* Co1 Li2 O4 Ti1 (space group P1), Cm order: DFT-HSE06 magnetic moment per atom 0.38 μB/atom
* Co1 Mn2 Ni1 (space group Pmm2): DFT-PBE magnetic moment per atom 0.16 μB/atom